## titanium disilicide (TiSi$_2$) [Cmcm, orthorhombic], cleavage along the (110) plane, C49 phase in the a < c < b setting, cut between layers 0.70 Å apart, Ti termination on both surfaces
PBEsol on rescaled r²SCAN geometries results
remark: not checked against measurements; may be of another magnetic state
relaxed W$_{sep}$ (1×1 cell, total for the two surfaces): 4.23 J/m^2
unrelaxed work of separation (both surfaces combined): 4.64 J/m^2
rigid-block cohesive strength estimated at the separation of maximum traction in r2SCAN: 30.3 GPa

## nickel disilicide (NiSi$_2$) [Fm$\bar{3}$m, cubic], cleavage along the (100) plane, CaF2-type lattice, cut with a step, lateral cell 5.38 by 5.38 Å
r²SCAN+rVV10 on r²SCAN geometries results
remark: not checked against measurements
Griffith work of fracture after relaxation (both fracture surfaces together, lowest-energy structure identified by r2SCAN): 3.47 J/m^2

## dititanium nitride (Ti$_2$N) [P4$_2$/mnm, tetragonal], cleavage along the (001) plane, anti-rutile-type structure, cut between atomic planes 1.51 Å apart, with Ti and N outermost on both sides
PBEsol on rescaled r²SCAN geometries results
remark: not checked against measurements; may be of another magnetic state
relaxed W$_{sep}$ (1×1 cell, total for the two surfaces): 6.07 J/m^2
unrelaxed work of separation (both surfaces combined): 6.65 J/m^2
rigid-block cohesive strength estimated at the separation of maximum traction in r2SCAN: 47.4 GPa

## C [Fd-3m], cleavage on the (311) plane, cut between atomic planes 0.80 Å apart
DFT-r2SCAN results
remark: not checked against measurements
relaxed W$_{sep}$ (1×1 cell, total for the two surfaces): 12.81 J/m^2
unrelaxed work of separation (both surfaces combined): 15.69 J/m^2
critical cleavage stress σ$_c$ for rigid separation: 189.1 GPa
critical opening δ$_c$ at peak cohesive stress: 0.55 Å
rigid W$_{sep}$ per broken bond: 3.43 eV

## cadmium (Cd) [P6$_3$/mmc, hexagonal], cleavage along the (0001) plane, split where the atomic layer spacing is 2.90 Å
DFT-r2SCAN results
remark: not checked against measurements
relaxed W$_{sep}$ (1×1 cell, total for the two surfaces): 0.565 J/m^2
unrelaxed work of separation (both surfaces combined): 0.566 J/m^2
critical cleavage stress σ$_c$ for rigid separation: 3.20 GPa
critical opening δ$_c$ at peak cohesive stress: 0.68 Å
rigid W$_{sep}$ per broken bond: 0.09 eV

## cobalt (Co) [P6$_3$/mmc, hexagonal], cleavage fracture on a (0001) plane decorated with Ir_Co substitutional defects, 4.78 Ir atoms/nm² (1 per 4 primitive surface cells), charge-neutral supercell, cleaved between atomic layers 1.98 Å apart
RPBE on rescaled PBEsol geometries results
remark: not checked against measurements
relaxed cleavage energy (sum over both faces): 3.66 J/m^2

## Ru [P63/mmc], cleavage through a sheet of W on Ru sites in the (0001) plane, 3.95 W per nm² or 1 per 4 primitive cells of the plane, neutral cell, cut between atomic planes 2.13 Å apart
DFT-r2SCAN results
remark: not checked against measurements
relaxed cleavage energy (sum over both faces): 5.86 J/m^2

## IrSi [Pnma], cleavage on the (100) plane, MnP-type structure, axes b < a < c, with a stepped cut in a cell of 6.50 × 7.06 Å at 63°
PBEsol on rescaled r²SCAN geometries results
remark: not checked against measurements
Griffith work of fracture after relaxation (both fracture surfaces together, lowest-energy structure identified by r2SCAN): 5.45 J/m^2

## rhodium (Rh) [Fm$\bar{3}$m, cubic], cleavage along the (211) plane, split where the atomic layer spacing is 0.78 Å
DFT-r2SCAN results
remark: not checked against measurements; r2SCAN probably overstates the clean faces' magnetism
relaxed W$_{sep}$ (1×1 cell, total for the two surfaces): 5.22 J/m^2
unrelaxed work of separation (both surfaces combined): 5.36 J/m^2
critical cleavage stress σ$_c$ for rigid separation: 33.3 GPa
critical opening δ$_c$ at peak cohesive stress: 0.51 Å
rigid W$_{sep}$ per broken bond: 0.59 eV

## iridium (Ir) [Fm$\bar{3}$m, cubic], cleavage fracture on a (111) plane decorated with Cr_Ir substitutional defects, 3.91 Cr atoms/nm² (1 per 4 primitive surface cells), charge-neutral supercell, cleaved between atomic layers 2.22 Å apart
PBEsol on rescaled r²SCAN geometries results
remark: not checked against measurements
relaxed cleavage energy (sum over both faces): 5.65 J/m^2

## copper dialuminide (CuAl$_2$) [I4/mcm, tetragonal], cleavage along the (001) plane, C16 structure, cut between atomic planes 1.20 Å apart, with Cu outermost on one side and Al on the other
PBEsol on rescaled r²SCAN geometries results
remark: not checked against measurements
relaxed W$_{sep}$ (1×1 cell, total for the two surfaces): 3.04 J/m^2
unrelaxed work of separation (both surfaces combined): 3.29 J/m^2
rigid-block cohesive strength estimated at the separation of maximum traction in r2SCAN: 18.2 GPa

## silicon carbide (SiC) [F$\bar{4}$3m, cubic], cleavage along the (100) plane, cleavage between adjacent Si and C planes spaced 1.09 Å apart
r²SCAN+rVV10 on r²SCAN geometries results
remark: not checked against measurements; may depend on the slab's thickness
relaxed W$_{sep}$ (1×1 cell, total for the two surfaces): 10.36 J/m^2
unrelaxed work of separation (both surfaces combined): 11.12 J/m^2

## Cu$_3$Sn [Pmmn, orthorhombic], cleavage along the (001) plane, D0a, b < c < a setting, cleaved between planes 1.51 Å apart, Sn-terminated on both faces
DFT-r2SCAN results
remark: not checked against measurements
relaxed W$_{sep}$ (1×1 cell, total for the two surfaces): 1.707 J/m^2
unrelaxed work of separation (both surfaces combined): 1.788 J/m^2
critical cleavage stress σ$_c$ for rigid separation: 11.8 GPa
critical opening δ$_c$ at peak cohesive stress: 0.51 Å
rigid W$_{sep}$ per broken bond: 0.22 eV

## Cu [Fm-3m], cleavage through a sheet of Ta on Cu sites in the (100) plane, 3.92 Ta per nm² or 1 per 4 primitive cells of the plane, neutral cell, cut between atomic planes 1.79 Å apart
DFT-r2SCAN results
remark: not checked against measurements
relaxed cleavage energy (sum over both faces): 3.79 J/m^2

## CuAu [P4/mmm, tetragonal], cleavage along the (110) plane, L10 structure, with a stepped cut in a cell of 2.84 × 7.18 Å
RPBE on rescaled r²SCAN geometries results
remark: not checked against measurements
Griffith work of fracture after relaxation (both fracture surfaces together, lowest-energy structure identified by r2SCAN): 1.731 J/m^2

## titanium dioxide (TiO$_2$) [P4$_2$/mnm, tetragonal], cleavage along the (111) plane, rutile-type, corrugated cut interlocking by 0.24 Å, O-terminated on both sides
PBEsol on rescaled r²SCAN geometries results
remark: not checked against measurements; may depend on the slab's thickness; the clean faces are a reconstruction, which may need heat to form
relaxed W$_{sep}$ (1×1 cell, total for the two surfaces): 2.26 J/m^2